m-O2Zr, zirconium-site titanium paired with fluorine at an interstitial site, charge -2, spin 1/2, about C1 symmetry, nucleus: Zr with 7 O at 2.03 to 2.33 Å, 3.74 Å from the atom with the most spin by r2SCAN on HSE06 geometries (remark: hardly checked against measurements for such a metal; the isotropic part lacks core polarization; in a test radical the isotropic part was over 25% off the all-electron value) -> anisotropic component (A∥ − A_iso)/2 of the ⁹¹Zr hyperfine tensor -0.70 MHz